Simulation summary

Crystal	Space group	Case	Method	Remark	Result
Cd₅ZnS₄Te₂	#156	-	PET-MAD-S 1.6+D3(BJ) (machine-learned potential)	-	elastic tensor component C44 12.48 GPa; VRH Poisson's ratio 0.373; longitudinal sound speed in the polycrystalline material 3.773 km s⁻¹; transverse wave speed c_T in a polycrystalline solid 1.697 km s⁻¹; θ_D^el 190.3 K
TiCo₄Al₃	#139	-	EAM (force field)	without LO-TO splitting	highest Γ-point phonon frequency 311 1/cm
Rh₅GaAs	#123	on the lattice of Pt5GaAs	HSE06	-	calculated energy gap 0.00 eV
AgCuHgSnSe₄	#40	-	r2SCAN	-	density of electronic states g(E) within roughly 0.4 eV on either side of the Fermi level 0.251 states/eV per atom; energy relative to the ordered I4̄ structure 46.03 meV per atom
ZrPt₂Si₂	#139	-	PBEsol	-	lowest q = 0 optical phonon frequency ν_opt (minus sign if imaginary) -57.24 1/cm
Ti₅Sb	#65	-	mBEEF	-	density of electronic states g(E) within roughly 0.2 eV on either side of the Fermi level 1.110 states/eV per atom
GeSnS₂Te₂	#164	on the lattice of HfSnS2Te2	LDA	-	density of electronic states g(E) within roughly 0.2 eV on either side of the Fermi level 0.395 states/eV per atom
Co₃Fe	#194	-	PBEsol	-	volume 10.6 Å³ per atom
Nb₅WCo₄	#123	-	HISS	-	density of electronic states g(E) within roughly 0.2 eV on either side of the Fermi level 0.567 states/eV per atom
GaTlF₆	#148	-	TM	doubtful: it includes the strain energy of another functional's geometry	formation energy -2.29 eV atom⁻¹
Sn8GePb7	P-4	-0.8% biaxial strain in the (110) plane	PET-MAD-S 1.6 (machine-learned potential)	-	volume 37.0 Å³ per atom
Ba₂MnO₃	#164	at 4 GPa	SCAN	-	magnetic moment 0.83 Bohr magnetons per atom
Sn₃PbTe₄	#221	-	r2SCAN	-	volume 33.0 Å³ per atom
TlNiGaF₆	#149	-	LDA	-	magnetic moment 0.22 Bohr magnetons per atom
C4H12F4O2Se2Sn2	P-1	at 1.5 GPa	r2SCAN+D3(BJ)	-	average electron effective mass 1.31 m_e
Na₄LiI₅	#166	-	r2SCAN	-	formation energy -1.58 eV atom⁻¹
HfTi₂Fe₃Rh₃Ga₃	#44	-	PBEsol	-	formation energy -0.66 eV atom⁻¹
Ag₂IrBr₆	#225	-	rMGGAC	-	density of electronic states g(E) within roughly 0.2 eV on either side of the Fermi level 0.782 states/eV per atom
Rb₂MgCl₂Br₂	#139	-	SevenNet-l3i5 (machine-learned potential)	-	shear modulus (VRH average) 6.52 GPa; E_VRH 17.38 GPa; elastic tensor component C11 33.25 GPa; elastic tensor component C12 13.08 GPa; elastic tensor component C13 9.04 GPa; elastic tensor component C33 28.07 GPa
WGeO₄	#52	-2% biaxial strain in the (001) plane	r2SCAN	-	cell parameter a 5.435 Å; lattice parameter b 11.19 Å; length of lattice vector c 5.063 Å; crystal density 6.912 g cm⁻³; mean nearest-neighbor separation 1.862 Å; shortest W–X distance (X in the first shell) 1.809 Å
SrCaMg4O6	C2/m	-	PET-MAD-S 1.6 (machine-learned potential)	-	volume 11.8 Å³ per atom
Y2Ag2Al3	C2/m	-	HSE06	-	density of electronic states g(E) within roughly 0.2 eV on either side of the Fermi level 0.335 states/eV per atom
BaSrSTe	#160	-	RPA@r2SCAN	-	formation energy -2.24 eV atom⁻¹
4H-SnS2	P63mc	at 6 GPa	r2SCAN+D3(BJ)	-	volume strain ε_V -11.76 %
KSbF₄	#5	-	mTASK	-	calculated lowest direct bandgap 6.204 eV
Y4AsC2Se	P2/m	-	r2SCAN+SOC	-	volume 20.2 Å³ per atom
SnPb5S2Se4	C2/m	-	PET-MAD-S 1.6 (machine-learned potential)	-	lowest q = 0 optical phonon frequency ν_opt (minus sign if imaginary) 23.85 1/cm
n-butane (C₄H₁₀)	-	-	SCC-DFTB+LJ (tight binding)	doubtful	m_h* (harmonic average over directions) 4.669 m_e
rhombohedral sulfur	-	+2.25% biaxial strain in the (0001) plane, other dimensions held	r2SCAN+D3(BJ)	-	m_h* (harmonic average over directions) 2.433 m_e; strain energy 2.226 meV per atom; average in-plane stress (tensile positive) 0.760 GPa
ZrRhAl₅	#123	-1.6% biaxial strain in the (100) plane	r2SCAN	-	density of electronic states g(E) within roughly 0.2 eV on either side of the Fermi level 0.293 states/eV per atom; strain energy 8.402 meV per atom; average in-plane stress (tensile positive) -4.984 GPa
MnFe	#183	-	HSE06	-	calculated energy gap 0.00 eV
Ir₄Al₅	#2	-	HSE06	-	calculated energy gap 0.00 eV